formula, space group, case, experimental value, functional, remark, electron affinity [eV]
NbAgCs2S4(010) slab, "Fddd, no. 70", 10.6 Å film, -, LDA, -, 3.26
TaFePb2O6(100) slab, "I4/m, no. 87", 5.6 Å film, -, HSE06, not the ground state, 1.99
HgS, P42/mnm, "(001) surface, 12.5 Å film", -, LDA, -, 5.35
Na2CN2, C2/m, "(010) surface, 9.9 Å film", -, r²SCAN, -, 1.09
CuRbO2(100) slab, "Cmcm, no. 63", 12.1 Å film, -, HISS, -, 2.26
Mg4MnSTe4, I-4, "(100) surface, 19.7 Å film", -, HSE06, -, 3.83
PBr5(001) slab, "Pbcm, no. 57", 8.4 Å film, -, HSE06, -, 4.05
Al2BaS4, -, "(100)-oriented film, about 8 Å thick (on the ordered crystal's own axes), with Te for the outermost S", -, vdW-DF-cx, -, 3.25
MgSnBi2, I-42d, "(110) surface, 14.2 Å film", -, HSEsol, -, 4.16
Cd2PbSTe2(11-20) slab, "P3m1, no. 156", 9.3 Å film, -, HSE06, -, 3.04
CdF2(110) slab, "P4_2/mnm, no. 136", 14.5 Å film, "CdF2 (fluorite, Fm-3m): electron affinity 4 eV (single crystal, photoemission yield)", WC, -, 5.67
ZnRbP(11-20) slab, "P6_3/mmc, no. 194", 4.1 Å film, -, GGA-PBEsol, -, 1.67
SrPb2F6, Immm, "(001) surface, 18.6 Å film", -, r²SCAN, -, 1.85
Ba2SeH2(10-11) slab, "P-3m1, no. 164", 13.9 Å film, -, GGA-PBEsol, -, 0.82
MgPSe3, "R-3, no. 148", "freestanding sheet, 2 layers", -, MVS, -, 3.72
LaOH(110) slab, "F-43m, no. 216", 9.9 Å film, -, GGA-PBEsol, -, 1.14